First-principles data

Ta4Zr2C3 [#156]
functional: HSE06
calculated energy band gap: 0.00 eV